DFT results

SrRhH5 in Pbcm | HSE06 | calculated bandgap energy: 2.54 eV
Hf6MnAl2 in P-62m | r²SCAN (remark: metallic, and in good metals electrons carry most of the heat) | bulk modulus divided by modulus of rigidity: 1.79 | speed of sound (longitudinal): 4.08 km s⁻¹ | shear sound velocity: 2.31 km s⁻¹ | mean sound speed: 2.57 km s⁻¹ | θD: 283 K | κ_min: 0.66 W/m-K
TlCu2Se2 in I4/mmm | r²SCAN | shear modulus: 17.5 GPa | modulus of elasticity in tension: 46.3 GPa | Poisson's ratio (μ): 0.32 | ρ: 7.64 g/cc | bulk modulus −V(∂P/∂V): 42.3 GPa | universal anisotropy index (5G_V/GR + KV/KR − 6): 0.27
Ti5In6 in Immm | r²SCAN | DOS(EF): 0.49 per eV per atom
La2PBr2 in P-3m1 | r2SCAN+rVV10 | DOS(EF): 0.33 per eV per atom
Pb3TeO4I2 in Amm2 | r2SCAN shifted to the HSE06 gap with spin–orbit coupling | n(0): 2.51 | optical dielectric constant: 6.29 | real refractive index (589 nm): 2.73 | birefringence Δn at long wavelengths: 0.152 | birefringence value (Δn) at λ = 589 nm: 0.214 | direct absorption edge (α = 1 μm⁻¹): 2.46 eV
Tl8HgS4 in R-3m | r2SCAN+rVV10 | density of states at the Fermi level with spin-orbit coupling: 0.006 per eV per atom
AgInGe2O6 in C2/c | r²SCAN | r2SCAN band gap without spin-orbit coupling: 0.61 eV
LaAg6Al2 in P4/mmm | r²SCAN | shear modulus: 26.1 GPa | modulus of elasticity in tension: 71.2 GPa | Poisson's ratio (μ): 0.36 | ρ: 7.87 g/cc | bulk modulus −V(∂P/∂V): 85.7 GPa | universal anisotropy index (5G_V/GR + KV/KR − 6): 3.4
HfTi2S6 in P-31m | r2SCAN+rVV10 | bulk modulus divided by modulus of rigidity: 1.42 | speed of sound (longitudinal): 4.33 km s⁻¹ | shear sound velocity: 2.61 km s⁻¹ | mean sound speed: 2.89 km s⁻¹ | θD: 315 K | κ_min: 0.71 W/m-K
Ac3TaO7 in Cmcm | r²SCAN | electron effective mass me* along the c direction: 0.79 m0 | effective mass of electrons along the crystallographic a axis: 14 m0 | electron effective mass along [010]: 21 m0
BaSrNi2As4 in Amm2 | r²SCAN | imaginary dielectric function ε2 (interband only) at 3 eV: 8.6 | imaginary dielectric function ε2 (interband only) at 5 eV: 7.4
YMnB4 in Pbam | r²SCAN | Y 4d orbital occupancy per atom: 2.1 | mean energy of the filled yttrium 4d states measured from the Fermi level: -4.11 eV | Mn 3d orbital occupancy per atom: 5.6 | mean energy of the filled manganese 3d states measured from the Fermi level: -2.72 eV | B 2p orbital occupancy per atom: 2.5 | mean energy of the filled boron 2p states measured from the Fermi level: -4.53 eV
HgSe2·2NH3 in P-1 | r2SCAN+rVV10 | Se 4p orbital occupancy per atom: 4.4 | centroid of the occupied Se 4p PDOS (E_VBM = 0): -2.75 eV
Sc6GaS4 in Cmcm | r²SCAN | width of the photon-energy range with hyperbolic dispersion: 0.00 eV | average interband contribution to Im(ε) in the 800–2500 nm range: 32
MnCu6Ga in P-6m2 | r²SCAN (remark: metallic, and in good metals electrons carry most of the heat) | bulk modulus divided by modulus of rigidity: 3.17 | speed of sound (longitudinal): 4.87 km s⁻¹ | shear sound velocity: 2.30 km s⁻¹ | mean sound speed: 2.58 km s⁻¹ | θD: 334 K | κ_min: 0.99 W/m-K
LaCuTeS in P21/c | r2SCAN shifted to the HSE06 gap | refractive index at 589 nm in a direction 20° from the a axis: 3.51 | refractive index for 589 nm light polarised parallel to the b-axis: 3.84 | refractive index at 589 nm at 16° to the c axis: 3.97
Ag7PS6 in P213 | r²SCAN | Ag 4d orbital occupancy per atom: 9.8 | centroid of the occupied Ag 4d PDOS (E_VBM = 0): -3.24 eV | P 3p orbital occupancy per atom: 2.8 | S 3p orbital occupancy per atom: 4.8 | centroid of the occupied S 3p PDOS (E_VBM = 0): -3.15 eV
Ca6Pd2Sn in Immm | r²SCAN | heat of formation: -0.57 eV/atom
C24H22Cu2I2N4 in P-1 | r2SCAN+rVV10 shifted to the HSE06 gap | n(0): 1.87 | optical dielectric constant: 3.50 | real refractive index (589 nm): 1.92 | birefringence Δn at long wavelengths: 0.262 | birefringence value (Δn) at λ = 589 nm: 0.294 | Abbe number: 23
GeTe2O6 in C2/c | r²SCAN | elastic tensor component C11: 63.3 GPa | elastic tensor component C12: 24.8 GPa | elastic tensor component C13: 17.4 GPa | elastic tensor component C22: 15.9 GPa | elastic tensor component C23: -1.7 GPa | elastic tensor component C33: 35.5 GPa
CaCuP4O12 in C2/c | r²SCAN | electron effective mass: 35.00 m0
WCo8 in I4/mmm | r²SCAN | color coordinate L*: 83 | colour parameter a*: 2 | b*: 2 | C* value in CIELAB color space: 2
YMgCo4 in F-43m | r²SCAN | μ_0M_s: 0.75 T | spin polarization ratio at the Fermi level: -65 %